First-principles data

1. monoclinic KFeCl3 (C2/m, #12): DFT-PBEsol net magnetization 0.8 μB per atom
2. hexagonal Ta2Mn3Si (P6_3/mmc, #194), (10-10) face, 8.3 Å slab: DFT-r2SCAN net magnetization 1.0 μB per atom
3. Fe5Ni6Ge, (001) film, about 10 Å thick (on the ordered crystal's own axes): DFT-PBEsol net magnetization 1.4 μB per atom
4. hexagonal FeCo5 (P-62m, #189), (10-10) face, 11.1 Å slab: DFT-PBEsol net magnetization 1.8 μB per atom
5. LaPtAs, (110) surface slab, approximately 7 Å thick, indexed in the ordered unit cell, with Eu on the outermost La sites: DFT-r2SCAN net magnetization 0.9 μB per atom
6. Ti4Ag5Au (Amm2): N12 net magnetization 0.1 μB per atom
7. trigonal SrCoAsO6 (P312, #149), (11-20) face, 4.9 Å slab: r²SCAN+rVV10 net magnetization 0.2 μB per atom
8. Co5NiPt2 (Amm2): N12 net magnetization 1.2 μB per atom
9. Fe5Rh (C2/m), (100) surface, 17.2 Å film: DFT-PBEsol net magnetization 2.3 μB per atom
10. trigonal BaIrSbO6 (P312, #149), (11-20) face, 8.0 Å slab: PBEsol+SOC net magnetization 0.0 μB per atom
11. Sc5MnCu4 (P4/mmm), (110) surface, 9.0 Å film: r²SCAN+rVV10 (remark: doubtful) net magnetization 0.3 μB per atom
12. cubic TaFe (Pm-3m, #221), (110) face, 6.4 Å slab: DFT-r2SCAN net magnetization 0.3 μB per atom
13. CoAl3 (P-3m1): DFT-r2SCAN net magnetization 0.2 μB per atom
14. rhombohedral Pt3Ni5 (R3m, #160), (11-20) face, 5.3 Å slab: DFT-r2SCAN net magnetization 0.7 μB per atom
15. rhombohedral CoPt2Cu2 (R3m, #160), (11-20) face, 4.0 Å slab: DFT-PBEsol net magnetization 0.5 μB per atom
16. orthorhombic CrPdAs (Pnma, #62), (010) face, 3.8 Å slab: DFT-HSE06 net magnetization 1.3 μB per atom
17. 1T-Li2NiO2: HSE12s net magnetization 0.4 μB per atom
18. Ta4Co3Ir3Al6 (Fmm2): DFT-r2SCAN net magnetization 0.3 μB per atom
19. rhombohedral KCrSeTe (R3m, #160), (11-20) face, 3.9 Å slab: DFT-HSE06 net magnetization 0.8 μB per atom
20. Y8RuCu2, (110) film, about 10 Å thick (on the ordered crystal's own axes), with Lu for the outermost Y: DFT-HSE06 net magnetization 0.2 μB per atom
21. rhombohedral CoNi2Zn (R-3m, #166), (11-20) face, 7.5 Å slab: DFT-HSE06 (remark: doubtful: the run may have ended in a false, metastable or unconverged electronic or spin state) net magnetization 0.9 μB per atom
22. BaSr2RhO5 (Immm), (010) surface, 5.9 Å film: r²SCAN+D3(BJ)-ATM net magnetization 0.1 μB per atom
23. monoclinic Fe2P2O7 (ferrous pyrophosphate) (C2/m, #12): optPBE-vdW net magnetization 0.7 μB per atom
24. tetragonal Np2Se5 (P4_2/nmc, #137): v2-sregTM (remark: doubtful: the k-mesh, or the interpolation on it, may be too coarse) net magnetization 0.9 μB per atom